Relaxed structures from a DFT study of Rh(cyclo[C(CHCH3)CHCHCHCH])(chd) adsorbed on Rh(100)

They can include metastable forms and reference structures, such as a clean host or a free molecule. Learned potentials proposed many of the starting structures, and made any amorphous part.

A slab (C13H16Rh126), relaxed in rev-vdW-DF2 with the first 75 atoms held:
155
Lattice="13.4753 0 0 0 13.4753 0 0 0 25" pbc="T T F"
Rh 0 0 6
Rh 2.695 0 6
Rh 5.39 0 6
Rh 8.085 0 6
Rh 10.78 0 6
Rh 0 2.695 6
Rh 2.695 2.695 6
Rh 5.39 2.695 6
Rh 8.085 2.695 6
Rh 10.78 2.695 6
Rh 0 5.39 6
Rh 2.695 5.39 6
Rh 5.39 5.39 6
Rh 8.085 5.39 6
Rh 10.78 5.39 6
Rh 0 8.085 6
Rh 2.695 8.085 6
Rh 5.39 8.085 6
Rh 8.085 8.085 6
Rh 10.78 8.085 6
Rh 0 10.78 6
Rh 2.695 10.78 6
Rh 5.39 10.78 6
Rh 8.085 10.78 6
Rh 10.78 10.78 6
Rh 1.348 1.348 7.906
Rh 4.043 1.348 7.906
Rh 6.738 1.348 7.906
Rh 9.433 1.348 7.906
Rh 12.128 1.348 7.906
Rh 1.348 4.043 7.906
Rh 4.043 4.043 7.906
Rh 6.738 4.043 7.906
Rh 9.433 4.043 7.906
Rh 12.128 4.043 7.906
Rh 1.348 6.738 7.906
Rh 4.043 6.738 7.906
Rh 6.738 6.738 7.906
Rh 9.433 6.738 7.906
Rh 12.128 6.738 7.906
Rh 1.348 9.433 7.906
Rh 4.043 9.433 7.906
Rh 6.738 9.433 7.906
Rh 9.433 9.433 7.906
Rh 12.128 9.433 7.906
Rh 1.348 12.128 7.906
Rh 4.043 12.128 7.906
Rh 6.738 12.128 7.906
Rh 9.433 12.128 7.906
Rh 12.128 12.128 7.906
Rh 0 0 9.811
Rh 2.695 0 9.811
Rh 5.39 0 9.811
Rh 8.085 0 9.811
Rh 10.78 0 9.811
Rh 0 2.695 9.811
Rh 2.695 2.695 9.811
Rh 5.39 2.695 9.811
Rh 8.085 2.695 9.811
Rh 10.78 2.695 9.811
Rh 0 5.39 9.811
Rh 2.695 5.39 9.811
Rh 5.39 5.39 9.811
Rh 8.085 5.39 9.811
Rh 10.78 5.39 9.811
Rh 0 8.085 9.811
Rh 2.695 8.085 9.811
Rh 5.39 8.085 9.811
Rh 8.085 8.085 9.811
Rh 10.78 8.085 9.811
Rh 0 10.78 9.811
Rh 2.695 10.78 9.811
Rh 5.39 10.78 9.811
Rh 8.085 10.78 9.811
Rh 10.78 10.78 9.811
Rh 1.331 1.329 11.702
Rh 9.425 1.35 11.721
Rh 12.118 1.346 11.739
Rh 6.722 1.361 11.736
Rh 1.353 4.026 11.743
Rh 9.434 4.048 11.722
Rh 12.128 4.038 11.734
Rh 6.729 4.052 11.744
Rh 1.365 6.717 11.739
Rh 4.053 6.728 11.748
Rh 6.753 6.749 11.718
Rh 9.452 6.744 11.716
Rh 12.141 6.734 11.725
Rh 1.355 9.42 11.723
Rh 4.051 9.431 11.734
Rh 6.739 9.445 11.731
Rh 9.442 9.44 11.719
Rh 12.132 9.435 11.723
Rh 1.347 12.117 11.737
Rh 4.042 12.126 11.736
Rh 6.733 12.137 11.727
Rh 9.435 12.131 11.722
Rh 12.136 12.134 11.741
Rh 4.029 1.358 11.757
Rh 4.049 4.046 11.76
Rh 10.745 0.001 13.545
Rh 8.142 5.391 13.541
Rh 8.124 8.117 13.526
Rh 0.004 10.744 13.546
Rh 8.088 10.797 13.55
Rh 5.397 0.008 13.56
Rh 8.077 0.004 13.556
Rh 5.393 2.708 13.608
Rh 8.077 2.691 13.556
Rh 10.749 2.704 13.551
Rh 13.469 2.678 13.594
Rh 0.007 5.395 13.552
Rh 2.689 5.388 13.594
Rh 10.8 5.394 13.554
Rh 0.004 8.077 13.558
Rh 2.689 8.077 13.558
Rh 5.417 8.094 13.614
Rh 10.798 8.086 13.552
Rh 2.702 10.752 13.551
Rh 5.392 10.798 13.558
Rh 10.78 10.78 13.555
Rh 2.677 13.462 13.594
Rh 2.632 2.612 13.683
Rh 5.507 5.475 13.681
Rh 13.441 13.44 13.652
Rh 3.912 4.091 15.339
C 2.204 0.502 15.604
C 0.526 2.218 15.602
H 7.275 5.987 15.597
C 6.181 6.18 15.611
C 5.821 7.61 15.647
C 13.348 0.908 15.666
C 1.998 1.978 15.701
H 3.035 6.972 15.716
C 0.876 13.357 15.666
H 6.711 8.257 15.771
H 12.33 0.778 16.033
H 0.723 12.343 16.04
H 3.041 0.04 16.137
H 0.101 3.072 16.144
C 5.431 5.232 16.431
H 4.294 8.975 16.375
C 2.81 2.828 16.589
C 4.711 7.985 16.619
C 3.592 6.941 16.686
H 4.61 1.606 16.831
H 6.004 4.398 16.855
C 4.152 5.558 16.946
H 2.175 3.522 17.164
C 3.869 2.147 17.442
H 2.855 7.206 17.458
H 5.177 8.074 17.623
H 3.818 5.057 17.859
H 3.405 1.41 18.124
H 4.41 2.87 18.069

A slab (C13H16Rh126), relaxed in rev-vdW-DF2 with the first 75 atoms held:
155
Lattice="13.4753 0 0 0 13.4753 0 0 0 25" pbc="T T F"
Rh 0 0 6
Rh 2.695 0 6
Rh 5.39 0 6
Rh 8.085 0 6
Rh 10.78 0 6
Rh 0 2.695 6
Rh 2.695 2.695 6
Rh 5.39 2.695 6
Rh 8.085 2.695 6
Rh 10.78 2.695 6
Rh 0 5.39 6
Rh 2.695 5.39 6
Rh 5.39 5.39 6
Rh 8.085 5.39 6
Rh 10.78 5.39 6
Rh 0 8.085 6
Rh 2.695 8.085 6
Rh 5.39 8.085 6
Rh 8.085 8.085 6
Rh 10.78 8.085 6
Rh 0 10.78 6
Rh 2.695 10.78 6
Rh 5.39 10.78 6
Rh 8.085 10.78 6
Rh 10.78 10.78 6
Rh 1.348 1.348 7.906
Rh 4.043 1.348 7.906
Rh 6.738 1.348 7.906
Rh 9.433 1.348 7.906
Rh 12.128 1.348 7.906
Rh 1.348 4.043 7.906
Rh 4.043 4.043 7.906
Rh 6.738 4.043 7.906
Rh 9.433 4.043 7.906
Rh 12.128 4.043 7.906
Rh 1.348 6.738 7.906
Rh 4.043 6.738 7.906
Rh 6.738 6.738 7.906
Rh 9.433 6.738 7.906
Rh 12.128 6.738 7.906
Rh 1.348 9.433 7.906
Rh 4.043 9.433 7.906
Rh 6.738 9.433 7.906
Rh 9.433 9.433 7.906
Rh 12.128 9.433 7.906
Rh 1.348 12.128 7.906
Rh 4.043 12.128 7.906
Rh 6.738 12.128 7.906
Rh 9.433 12.128 7.906
Rh 12.128 12.128 7.906
Rh 0 0 9.811
Rh 2.695 0 9.811
Rh 5.39 0 9.811
Rh 8.085 0 9.811
Rh 10.78 0 9.811
Rh 0 2.695 9.811
Rh 2.695 2.695 9.811
Rh 5.39 2.695 9.811
Rh 8.085 2.695 9.811
Rh 10.78 2.695 9.811
Rh 0 5.39 9.811
Rh 2.695 5.39 9.811
Rh 5.39 5.39 9.811
Rh 8.085 5.39 9.811
Rh 10.78 5.39 9.811
Rh 0 8.085 9.811
Rh 2.695 8.085 9.811
Rh 5.39 8.085 9.811
Rh 8.085 8.085 9.811
Rh 10.78 8.085 9.811
Rh 0 10.78 9.811
Rh 2.695 10.78 9.811
Rh 5.39 10.78 9.811
Rh 8.085 10.78 9.811
Rh 10.78 10.78 9.811
Rh 1.364 1.344 11.744
Rh 4.057 1.328 11.713
Rh 6.743 1.339 11.736
Rh 9.44 1.351 11.727
Rh 12.144 1.367 11.734
Rh 1.352 4.038 11.745
Rh 4.031 4.029 11.737
Rh 6.739 4.036 11.719
Rh 9.431 4.047 11.735
Rh 12.128 4.056 11.742
Rh 1.332 6.736 11.746
Rh 4.024 6.722 11.733
Rh 6.734 6.737 11.715
Rh 9.427 6.742 11.737
Rh 12.121 6.746 11.716
Rh 1.342 9.433 11.735
Rh 4.039 9.421 11.721
Rh 6.74 9.431 11.719
Rh 9.442 9.426 11.74
Rh 12.127 9.438 11.74
Rh 1.362 12.134 11.735
Rh 4.048 12.12 11.742
Rh 6.74 12.127 11.738
Rh 9.431 12.129 11.724
Rh 12.131 12.134 11.718
Rh 13.452 0.006 13.545
Rh 5.426 2.701 13.549
Rh 8.104 2.695 13.55
Rh 5.383 5.405 13.541
Rh 8.051 8.084 13.545
Rh 2.694 10.743 13.544
Rh 5.399 10.751 13.542
Rh 10.782 10.817 13.545
Rh 8.098 0.001 13.557
Rh 10.78 0.007 13.558
Rh 0.015 2.69 13.588
Rh 10.793 2.687 13.555
Rh 2.711 5.378 13.594
Rh 8.051 5.383 13.55
Rh 10.764 5.409 13.599
Rh 2.705 8.069 13.555
Rh 5.384 8.079 13.554
Rh 13.466 8.093 13.61
Rh 0.006 10.812 13.552
Rh 8.089 10.779 13.554
Rh 5.394 13.463 13.634
Rh 2.795 2.601 13.676
Rh 13.384 5.464 13.691
Rh 10.745 8.116 13.652
Rh 2.689 13.436 13.656
Rh 1.303 4.096 15.246
H 5.082 3.072 15.418
C 11.259 5.894 15.613
C 13.062 7.475 15.623
C 2.611 0.794 15.728
C 12.744 6.019 15.719
C 10.709 7.256 15.668
C 11.793 8.198 15.668
C 3.536 13.183 15.676
C 4.976 13.442 15.717
C 3.062 2.191 15.765
H 3.18 12.181 15.943
H 1.579 0.597 16.031
H 11.716 9.229 16.015
H 5.564 12.563 16.021
H 9.713 7.465 16.061
H 0.469 7.858 16.149
C 4.509 2.449 16.187
H 10.749 5.089 16.152
H 2.357 2.796 16.412
C 5.328 1.201 16.537
H 6.402 1.429 16.466
C 0.079 5.123 16.569
H 12.208 3.415 16.792
H 4.519 3.159 17.034
H 0.838 5.688 17.142
C 12.828 4.084 17.409
H 5.126 0.938 17.596
H 0.062 3.46 17.971
H 12.162 4.568 18.148

A slab (C13H16Rh126), relaxed in rev-vdW-DF2 with the first 75 atoms held:
155
Lattice="13.4753 0 0 0 13.4753 0 0 0 25" pbc="T T F"
Rh 0 0 6
Rh 2.695 0 6
Rh 5.39 0 6
Rh 8.085 0 6
Rh 10.78 0 6
Rh 0 2.695 6
Rh 2.695 2.695 6
Rh 5.39 2.695 6
Rh 8.085 2.695 6
Rh 10.78 2.695 6
Rh 0 5.39 6
Rh 2.695 5.39 6
Rh 5.39 5.39 6
Rh 8.085 5.39 6
Rh 10.78 5.39 6
Rh 0 8.085 6
Rh 2.695 8.085 6
Rh 5.39 8.085 6
Rh 8.085 8.085 6
Rh 10.78 8.085 6
Rh 0 10.78 6
Rh 2.695 10.78 6
Rh 5.39 10.78 6
Rh 8.085 10.78 6
Rh 10.78 10.78 6
Rh 1.348 1.348 7.906
Rh 4.043 1.348 7.906
Rh 6.738 1.348 7.906
Rh 9.433 1.348 7.906
Rh 12.128 1.348 7.906
Rh 1.348 4.043 7.906
Rh 4.043 4.043 7.906
Rh 6.738 4.043 7.906
Rh 9.433 4.043 7.906
Rh 12.128 4.043 7.906
Rh 1.348 6.738 7.906
Rh 4.043 6.738 7.906
Rh 6.738 6.738 7.906
Rh 9.433 6.738 7.906
Rh 12.128 6.738 7.906
Rh 1.348 9.433 7.906
Rh 4.043 9.433 7.906
Rh 6.738 9.433 7.906
Rh 9.433 9.433 7.906
Rh 12.128 9.433 7.906
Rh 1.348 12.128 7.906
Rh 4.043 12.128 7.906
Rh 6.738 12.128 7.906
Rh 9.433 12.128 7.906
Rh 12.128 12.128 7.906
Rh 0 0 9.811
Rh 2.695 0 9.811
Rh 5.39 0 9.811
Rh 8.085 0 9.811
Rh 10.78 0 9.811
Rh 0 2.695 9.811
Rh 2.695 2.695 9.811
Rh 5.39 2.695 9.811
Rh 8.085 2.695 9.811
Rh 10.78 2.695 9.811
Rh 0 5.39 9.811
Rh 2.695 5.39 9.811
Rh 5.39 5.39 9.811
Rh 8.085 5.39 9.811
Rh 10.78 5.39 9.811
Rh 0 8.085 9.811
Rh 2.695 8.085 9.811
Rh 5.39 8.085 9.811
Rh 8.085 8.085 9.811
Rh 10.78 8.085 9.811
Rh 0 10.78 9.811
Rh 2.695 10.78 9.811
Rh 5.39 10.78 9.811
Rh 8.085 10.78 9.811
Rh 10.78 10.78 9.811
Rh 1.323 1.326 11.746
Rh 4.027 1.343 11.727
Rh 6.727 1.348 11.732
Rh 12.116 1.338 11.738
Rh 9.425 1.36 11.726
Rh 1.347 4.035 11.72
Rh 4.042 4.043 11.719
Rh 6.745 4.034 11.736
Rh 9.428 4.059 11.718
Rh 12.127 4.053 11.711
Rh 1.348 6.731 11.742
Rh 4.038 6.74 11.736
Rh 6.739 6.733 11.722
Rh 9.44 6.75 11.724
Rh 12.138 6.743 11.735
Rh 1.355 9.422 11.715
Rh 4.051 9.423 11.727
Rh 6.751 9.433 11.716
Rh 12.144 9.435 11.748
Rh 9.455 9.454 11.742
Rh 1.334 12.117 11.749
Rh 4.043 12.126 11.728
Rh 6.743 12.138 11.726
Rh 12.118 12.132 11.751
Rh 9.432 12.155 11.758
Rh 5.368 2.699 13.546
Rh 10.802 2.761 13.518
Rh 2.698 5.352 13.544
Rh 5.428 8.085 13.541
Rh 5.414 10.777 13.541
Rh 8.085 10.762 13.546
Rh 5.35 13.468 13.545
Rh 2.677 0.005 13.558
Rh 0.004 2.695 13.556
Rh 2.688 2.686 13.557
Rh 8.07 2.743 13.575
Rh 5.391 5.39 13.554
Rh 8.089 5.409 13.553
Rh 10.781 5.412 13.553
Rh 13.468 5.358 13.55
Rh 0.013 8.08 13.617
Rh 2.741 8.052 13.64
Rh 8.095 8.084 13.556
Rh 10.774 8.094 13.557
Rh 2.725 10.758 13.578
Rh 10.798 10.779 13.59
Rh 13.434 13.474 13.608
Rh 10.71 0.146 13.695
Rh 0.077 10.728 13.68
Rh 8.013 13.444 13.682
Rh 12.062 12.082 15.374
C 8.598 1.067 15.456
H 8.377 2.171 15.501
C 0.439 8.757 15.613
C 2.338 10.221 15.587
H 9.16 11.221 15.558
C 10.003 0.7 15.674
C 1.658 7.957 15.665
C 2.802 8.827 15.658
C 0.852 10.189 15.666
C 7.544 0.158 15.786
H 6.549 0.602 15.92
H 10.663 1.536 15.95
H 1.673 6.922 16.005
H 13.008 8.441 16.143
H 3.777 8.557 16.068
H 2.889 10.995 16.133
C 10.334 12.889 16.282
C 0.099 11.175 16.447
H 1.527 12.818 16.444
C 9.231 11.863 16.477
H 7.074 11.687 16.59
C 7.841 12.471 16.7
H 12.83 10.673 17.105
C 0.863 12.286 17.143
H 11.014 13.001 17.159
H 9.49 11.17 17.292
H 0.186 13.031 17.587
H 7.762 12.853 17.738
H 1.482 11.879 17.966

A slab (C13H16Rh126), relaxed in rev-vdW-DF2 with the first 75 atoms held:
155
Lattice="13.4753 0 0 0 13.4753 0 0 0 25" pbc="T T F"
Rh 0 0 6
Rh 2.695 0 6
Rh 5.39 0 6
Rh 8.085 0 6
Rh 10.78 0 6
Rh 0 2.695 6
Rh 2.695 2.695 6
Rh 5.39 2.695 6
Rh 8.085 2.695 6
Rh 10.78 2.695 6
Rh 0 5.39 6
Rh 2.695 5.39 6
Rh 5.39 5.39 6
Rh 8.085 5.39 6
Rh 10.78 5.39 6
Rh 0 8.085 6
Rh 2.695 8.085 6
Rh 5.39 8.085 6
Rh 8.085 8.085 6
Rh 10.78 8.085 6
Rh 0 10.78 6
Rh 2.695 10.78 6
Rh 5.39 10.78 6
Rh 8.085 10.78 6
Rh 10.78 10.78 6
Rh 1.348 1.348 7.906
Rh 4.043 1.348 7.906
Rh 6.738 1.348 7.906
Rh 9.433 1.348 7.906
Rh 12.128 1.348 7.906
Rh 1.348 4.043 7.906
Rh 4.043 4.043 7.906
Rh 6.738 4.043 7.906
Rh 9.433 4.043 7.906
Rh 12.128 4.043 7.906
Rh 1.348 6.738 7.906
Rh 4.043 6.738 7.906
Rh 6.738 6.738 7.906
Rh 9.433 6.738 7.906
Rh 12.128 6.738 7.906
Rh 1.348 9.433 7.906
Rh 4.043 9.433 7.906
Rh 6.738 9.433 7.906
Rh 9.433 9.433 7.906
Rh 12.128 9.433 7.906
Rh 1.348 12.128 7.906
Rh 4.043 12.128 7.906
Rh 6.738 12.128 7.906
Rh 9.433 12.128 7.906
Rh 12.128 12.128 7.906
Rh 0 0 9.811
Rh 2.695 0 9.811
Rh 5.39 0 9.811
Rh 8.085 0 9.811
Rh 10.78 0 9.811
Rh 0 2.695 9.811
Rh 2.695 2.695 9.811
Rh 5.39 2.695 9.811
Rh 8.085 2.695 9.811
Rh 10.78 2.695 9.811
Rh 0 5.39 9.811
Rh 2.695 5.39 9.811
Rh 5.39 5.39 9.811
Rh 8.085 5.39 9.811
Rh 10.78 5.39 9.811
Rh 0 8.085 9.811
Rh 2.695 8.085 9.811
Rh 5.39 8.085 9.811
Rh 8.085 8.085 9.811
Rh 10.78 8.085 9.811
Rh 0 10.78 9.811
Rh 2.695 10.78 9.811
Rh 5.39 10.78 9.811
Rh 8.085 10.78 9.811
Rh 10.78 10.78 9.811
Rh 1.323 1.326 11.746
Rh 4.027 1.343 11.727
Rh 6.727 1.347 11.732
Rh 12.116 1.339 11.738
Rh 9.425 1.361 11.726
Rh 1.347 4.035 11.72
Rh 4.042 4.043 11.719
Rh 6.746 4.034 11.736
Rh 9.428 4.059 11.718
Rh 12.127 4.053 11.711
Rh 1.348 6.731 11.742
Rh 4.038 6.74 11.736
Rh 6.739 6.733 11.722
Rh 9.44 6.75 11.724
Rh 12.138 6.744 11.735
Rh 1.354 9.422 11.716
Rh 4.051 9.423 11.727
Rh 6.751 9.433 11.716
Rh 12.144 9.435 11.748
Rh 9.455 9.454 11.742
Rh 1.334 12.117 11.749
Rh 4.043 12.126 11.728
Rh 6.743 12.138 11.726
Rh 12.118 12.132 11.75
Rh 9.432 12.155 11.758
Rh 5.368 2.699 13.546
Rh 10.802 2.761 13.519
Rh 2.698 5.352 13.544
Rh 5.428 8.085 13.541
Rh 5.414 10.777 13.54
Rh 8.085 10.762 13.545
Rh 5.351 13.468 13.545
Rh 2.677 0.005 13.558
Rh 13.434 -0.001 13.608
Rh 0.004 2.695 13.555
Rh 2.688 2.686 13.557
Rh 8.07 2.743 13.575
Rh 5.391 5.39 13.554
Rh 8.089 5.409 13.553
Rh 10.781 5.412 13.553
Rh 13.468 5.359 13.551
Rh 0.013 8.08 13.618
Rh 2.741 8.052 13.639
Rh 8.095 8.084 13.556
Rh 10.774 8.094 13.557
Rh 2.725 10.758 13.578
Rh 10.797 10.78 13.59
Rh 10.71 0.146 13.695
Rh 0.077 10.729 13.679
Rh 8.013 13.443 13.682
Rh 12.06 12.085 15.373
C 8.596 1.066 15.456
H 8.373 2.17 15.501
C 0.434 8.765 15.614
C 2.342 10.217 15.587
H 9.162 11.22 15.563
C 10.001 0.701 15.675
C 1.647 7.957 15.664
C 2.797 8.82 15.657
C 0.856 10.194 15.665
C 7.542 0.156 15.786
H 6.547 0.6 15.919
H 10.659 1.537 15.95
H 1.656 6.922 16.003
H 3.769 8.544 16.07
H 13 8.455 16.142
H 2.898 10.986 16.133
C 10.333 12.891 16.287
C 0.109 11.188 16.44
H 1.543 12.824 16.408
C 9.23 11.864 16.48
H 7.074 11.684 16.59
C 7.84 12.47 16.701
H 12.843 10.695 17.108
C 0.879 12.306 17.118
H 11.01 13.006 17.165
H 9.489 11.172 17.297
H 0.205 13.062 17.551
H 7.758 12.852 17.739
H 1.497 11.91 17.946
